According to PET-OMat-S (machine-learned potential), BaMnPAs (I4/mmm) (+1.6% biaxial strain in the (110) plane) has an elastic strain energy of 4.977 meV/atom and a direction-averaged in-plane stress σ<sub>ip</sub> (positive for tension) of 2.160 GPa.
According to PBE, CuHg<sub>3</sub> (No. 194) has a calculated bandgap of 0.0 eV.
At the B3LYP level, Sb<sub>2</sub>SnTe<sub>4</sub> (No. 119) shows a calculated bandgap of 0.0 eV.
According to PBEsol, SSeTi (No. 187) (P-6m2 order with 50% unlike pairs) has a calculated bandgap of 0.0 eV.